Computed values

We ran PBEsol on HfFe4Pt (space group F-43m) and found that its density of states within about 0.4 eV of the Fermi level is 0.983 states/eV per atom, its spin polarisation near the Fermi level is -22.09 % and its largest spin moment on one atom is 1.967 μB. We ran PBEsol on Te on the P site (TeP) (site 1 of 2) in B7N5P2 (space group R3m) (25% Te) and found that its density of states within about 0.4 eV of the Fermi level is 0.095 states/eV per atom. When a neutral Y interstitial in Chevrel-phase YMo6S8 (space group R-3) (30-atom cell) is calculated with SOGGA (remark: doubtful: the average over energy may be far from the value at the Fermi level itself, and can even change the other way), the density of states within about 0.4 eV of the Fermi level is 0.198 states/eV per atom. When a neutral Co vacancy (site 1 of 3) in MnCo5Al4 (space group P4/mmm) (40-atom cell) is calculated with r²SCAN, the density of states within about 0.4 eV of the Fermi level is 0.436 states/eV per atom and the largest spin moment on one atom is 3.209 μB. When Ca on the Mg site (CaMg) in Mg2Sc6O (space group Fm-3m) (1 in 8) is calculated with PBEsol, the density of states within about 0.4 eV of the Fermi level is 1.189 states/eV per atom. When neutral antisite Au on the Ga sublattice (AuGa) (site 2 of 3) in La2IrAu3Ga4 (space group P-4m2) (30-atom cell) is calculated with HSE06, the density of states within about 0.4 eV of the Fermi level is 0.454 states/eV per atom. We ran r²SCAN on Cu substituting for Au in AuAg3 (space group I4/mmm) (1 in 8) and found that its density of states within about 0.4 eV of the Fermi level is 0.256 states/eV per atom. When a neutral Mg-site vacancy (VMg) (site 3 of 5) in Mg15Mn (space group P-6m2) (48-atom cell) is calculated with rMS-RPBEl, the density of states within about 0.4 eV of the Fermi level is 0.406 states/eV per atom, the spin polarisation near the Fermi level is -16.27 %, the net spin moment of the cell is 12.32 μB and the largest spin moment on one atom is 4.031 μB. When a neutral Al-site vacancy (VAl) (12-fold site) in YAg4Al8 (space group C2/m) (26-atom cell) is calculated with r²SCAN, the density of states within about 0.4 eV of the Fermi level is 0.261 states/eV per atom. We ran LDA on neutral antisite Bi on the S sublattice (BiS) in AuBiOS (space group Cmme) (32-atom cell) and found that its density of states within about 0.4 eV of the Fermi level is 0.160 states/eV per atom. When a neutral Y-site vacancy (VY) (next to 4 As and 2 Sb) in Y4As3Sb (space group Cmmm) (32-atom cell) is calculated with PBEsol, the density of states within about 0.4 eV of the Fermi level is 0.301 states/eV per atom. We ran r²SCAN on a neutral Pt-site vacancy (VPt) (site 3 of 3) in Pt5Sn (space group C2/m) (36-atom cell) and found that its density of states within about 0.4 eV of the Fermi level is 0.724 states/eV per atom. We ran PBEsol on a neutral Co-site vacancy (VCo) in WRuCo2 (space group P4/mmm) (32-atom cell) and found that its density of states within about 0.4 eV of the Fermi level is 0.915 states/eV per atom. When Na on the W site (NaW) in WAlO4 (space group Cmmm) (1 in 4) is calculated with r²SCAN, the density of states within about 0.4 eV of the Fermi level is 0.125 states/eV per atom. We ran optPBE-vdW on neutral antisite Co on the Pd sublattice (CoPd) in Co2Pd (space group P-62m) (36-atom cell) and found that its density of states within about 0.4 eV of the Fermi level is 1.011 states/eV per atom, its spin polarisation near the Fermi level is -72.17 %, its net spin moment of the cell is 47.78 μB and its largest spin moment on one atom is 1.816 μB. When Zn substituting for Mn in AlB2-type MnB2 (space group P6/mmm) (1 in 8) is calculated with rVV10, the density of states within about 0.4 eV of the Fermi level is 0.310 states/eV per atom, the spin polarisation near the Fermi level is 13.67 %, the net spin moment of the cell is 3.768 μB and the largest spin moment on one atom is 2.628 μB. We ran BEEF-vdW on Sr3Ca4Zn (space group P4/mmm) and found that its density of states within about 0.4 eV of the Fermi level is 1.210 states/eV per atom. We ran TASK on tricopper phosphide (space group P6_3cm) and found that its density of states within about 0.4 eV of the Fermi level is 0.110 states/eV per atom. When Si on the Ge site (SiGe) (site 7 of 7) in SnGe7 (space group Imm2) (1 in 28) is calculated with TPSS, the density of states within about 0.4 eV of the Fermi level is 0.075 states/eV per atom. When Se substituting for S in CsSmS2 (space group P63/mmc) (25% Se) is calculated with LDA, the density of states within about 0.4 eV of the Fermi level is 1.252 states/eV per atom, the spin polarisation near the Fermi level is 79.32 %, the net spin moment of the cell is 10.01 μB and the largest spin moment on one atom is 5.628 μB. We ran HSEsol on a (010)-oriented surface of Lu2Pt (space group Pnma) (4.6 Å film) and found that its density of states within about 0.4 eV of the Fermi level is 0.441 states/eV per atom. We ran PBEsol on a neutral Si-site vacancy (VSi) (10-fold site) in Mo2RuNiSi2 (space group R3m) (24-atom cell) and found that its density of states within about 0.4 eV of the Fermi level is 0.835 states/eV per atom, its net spin moment of the cell is 0.000 μB and its largest spin moment on one atom is 0.000 μB. When NbWSi2C4 (space group P3m1) is calculated with r²SCAN, the density of states within about 0.4 eV of the Fermi level is 0.338 states/eV per atom. We ran r²SCAN on a neutral Sn-site vacancy (VSn) (site 6 of 6) in Sn6Ge9Si (space group Cm) (32-atom cell) (remark: doubtful: a label or description may not fit the structure that was computed) and found that its density of states within about 0.4 eV of the Fermi level is 0.202 states/eV per atom. We ran r²SCAN on MoWRh6Al4 (space group I4/mmm) and found that its density of states within about 0.4 eV of the Fermi level is 0.378 states/eV per atom, its shear modulus (Hill average) is 140.2 GPa, its Young's modulus (Hill average) is 352.9 GPa, its energy of mixing from WRh3Al2 and MoRh3Al2 in the P4/mmm structure is -1.643 meV/atom, its Poisson's ratio (Hill average) is 0.259 and its longitudinal speed of sound in a polycrystal is 6.495 km/s. We ran r2SCAN+SOC on Sn on the Ti site (Sn_Ti) (site 1 of 4) in Ti4V3C3N4 (space group R3m) (25% Sn) and found that its density of states within about 0.4 eV of the Fermi level is 0.447 states/eV per atom. When a neutral Br-site vacancy (VBr) (site 3 of 3) in ZrIBr2 (space group Amm2) (32-atom cell) is calculated with rVV10, the density of states within about 0.4 eV of the Fermi level is 0.697 states/eV per atom. We ran r²SCAN on TiV2Mn (space group Immm) and found that its density of states within about 0.4 eV of the Fermi level is 0.976 states/eV per atom. When Pt2Pd9Ag (space group P4/mmm) is calculated with LDA, the density of states within about 0.4 eV of the Fermi level is 1.555 states/eV per atom. When Ca2BiSb (space group R3m) is calculated with optB88-vdW, the density of states within about 0.4 eV of the Fermi level is 0.218 states/eV per atom. When a neutral Sn-site vacancy (VSn) in ScSnO2 (space group R-3m) (28-atom cell) is calculated with GAM, the density of states within about 0.4 eV of the Fermi level is 0.101 states/eV per atom. We ran r²SCAN on MnGaGe (space group P4/nmm) and found that its density of states within about 0.4 eV of the Fermi level is 0.451 states/eV per atom, its spin polarisation near the Fermi level is -19.31 %, its shear modulus (Hill average) is 51.37 GPa, its Young's modulus (Hill average) is 114.3 GPa, its elastic constant C11 is 86.41 GPa and its elastic constant C12 is 5.90 GPa.